Computed values

At the r²SCAN ΔSCF on r²SCAN+rVV10 geometries level, a C atom (in C2H6Al; bonded to 3 H and Al) of reacted AlMe3 (split into C2H6Al (on Ge and Si) and CH3 (on Si)) on bare Si0.5Ge0.5(100), with buckled dimers (p(2×2)) (coverage 0.82 per nm²) (remark: its lab check passed, but had no case like this; one random arrangement of the alloy; other products may be lower) shows a C 1s binding energy (referenced to the vacuum level of the adsorbate-free surface, calibrated to one measured line) of 288.75 eV.